formula; symmetry; functional; remark; ΔE relative to the Fmm2 configuration [meV/atom]
In2Al2As3P; Pmm2, orthorhombic; PBEsol+D3(BJ); doubtful: it includes the strain energy of another functional's geometry; 0.317
Ga4TeSeS2; Amm2, orthorhombic; DFT-r2SCAN; -; -4.702
Ga2Al2SbPAs2; Ama2, orthorhombic; DFT (LDA); doubtful: it includes the strain energy of another functional's geometry; 10.88
Nb4CN3; P-6m2; DFT-PBE; doubtful: it includes the strain energy of another functional's geometry; 1.132